Computed values

Compound  System  Theory  Remark  Result
O-doped Σ13 (431)[1̄11] symmetric tilt grain boundary of bcc Mo  interstitial solute, areal density 3.95 nm⁻²  r2SCAN + Landauer transport  this method missed its lab check on pure metals' clean boundaries; may not be converged  added area-specific resistance vs. the undoped boundary 0.13 fΩ m²; area-normalized resistance 0.941 fΩ m²; mean electron reflectance 52.7 %; Landauer conductance per unit cross-sectional area 0.5598 ×10¹⁵ S/m²
non-crystalline InGaZnO₄ formed by cooling at 270 kelvin per picosecond  In atom (with a share of the trapped electrons; neighbours O at 2.14, 2.24, 2.25 and 2.48 Å; nearest metal In at 2.86 Å; 1.78 Å from the defect) at an O vacancy holding one H (charge -1; as H on metal; the missing O was bonded to 2 In and 1 Ga; nearest metals In at 1.8 Å, Ga at 2.1 Å, In at 2.4 Å, In at 3.5 Å and Ga at 3.5 Å)  r²SCAN  a learned potential made the glass; it may ionize in a larger cell; metals trap two of the electrons, and in HSE06 such forms are almost never as stable as charge +1  s-electron gain inside the atomic sphere vs. the same atom with no defect 0.23
the reaction Co(CH3CH(CH2)NC(CH3)NCH(CH3)CH3)* → Co* + CH3CH(CH2)NC(CH3)NCH(CH3)CH3* on Al/Co-terminated CoAl(110)  -  optB88-vdW//rev-vdW-DF2  the same calculation in rev-vdW-DF2 missed its lab check; the program warned about an electronic state; the barrier may be far too high, as the path may not begin at the reactant's lowest pose; DFT didn't follow the whole path  Ea from the adsorbed reactant 0.90 eV
α-quartz SiO₂(0001) with a geminal silanol density of 9.7 nm⁻²  etch step (*O)2SiF2 + PF3(g) → (*O)SiF3 + *OPF2 (PF3 breaking the Si-O back bond), 1.44 nm² supercell  r2SCAN+rVV10  so low a frequency is only rough  lower-bound value of the transition structure's imaginary frequency 119 cm⁻¹
H-adsorbed Cu(110) (θ = 1.4 H/nm², initially adsorbate-free surface)  removal of one surface atom as CuH(g), surface unit cell of 0.72 nm²  r2SCAN+rVV10  not checked against measurements; an upper bound  energy required for removal at the least strongly held site found, any ligands being taken from the surface 4.16 eV
gas-phase ligand-exchange reaction Al(CH₃)₂Cl + AlH(CH₃)₂ → AlH(CH₃)Cl + Al(CH₃)₃  -  collision-limit rate theory on ωB97M-V//ωB97X-D3(BJ)  not checked against measurements; no saddle was found, and the real rate may be far lower; the pair may be trapped as a complex  common logarithm of an upper bound on the second-order rate coefficient in cm³ molecule⁻¹ s⁻¹ at 100 °C in the infinite-pressure limit -10.4; common logarithm of an upper bound on the second-order rate coefficient in cm³ molecule⁻¹ s⁻¹ at 200 °C in the infinite-pressure limit -10.3; common logarithm of an upper bound on the second-order rate coefficient in cm³ molecule⁻¹ s⁻¹ at 300 °C in the infinite-pressure limit -10.1; common logarithm of an upper bound on the second-order rate coefficient in cm³ molecule⁻¹ s⁻¹ at 400 °C in the infinite-pressure limit -10.0
Mo(NH)(OH)Cl₂* → Mo(OH)Cl₂* + NH* on the Mo/N-terminated β-Mo₂N(001) surface  -  optB88-vdW//rev-vdW-DF2  this method puts whole depositions too far uphill; the program warned about an electronic state  ΔrE for separately adsorbed species 0.39 eV
FSG (SiOF) with 7 at.% F (modeled as Si₃₆F₈O₆₈)  reaction Si-F + NH3 → Si-NH2 + HF of one molecule with one Si-F bond, at one 1.58 Å bond picked for a low transition state, with the attacked Si bonded to F at 1.58, O at 1.60, O at 1.61 and O at 1.62 Å, and the leaving F to Si at 1.58 Å, the 2nd of 2 such  PBE0-D3(BJ) on r2SCAN+rVV10 geometries  not checked against measurements; the glass is a bond-switching model  encounter complex energy relative to the infinitely separated molecule and glass -0.46 eV
the gas-phase protolysis NbCl5 + (CH3)3CNH2 → Nb((CH3)3CNH)Cl4 + HCl  -  ωB97X-D3(BJ)  -  entropy change from separated reactants to the transition state on the singlet potential energy surface at 298 K and 1 bar -175.4 J/(mol K); zero-point vibrational energy contribution to the enthalpy of activation from separated reactants along the singlet path -9.5 kJ mol⁻¹
rhodium (211) surface with adsorbed OH  1.07 nm² surface supercell  optB88-vdW//rev-vdW-DF2  -  mean formation energy per adsorbate at 15.9 per nm², against H₂O(g) and H₂(g) -0.02 eV; mean formation energy per adsorbate at 16.9 per nm², against H₂O(g) and H₂(g) 0.03 eV
interstitial Cu in amorphous Zn₂SiO₄  q = +1, ensemble mean over amorphous models, lowest-energy site in each  r²SCAN  a learned potential made the glass  QTAIM charge of Cu 0.69 e; total magnetisation 0 μ_B
gas-phase electron-impact dissociative ionization MgI₂ + e⁻ → I⁺ + MgI + 2e⁻  -  r2SCAN-D4//ωB97X-D3(BJ)  not checked against measurements  thermochemical threshold Eth(0 K) 13.72 eV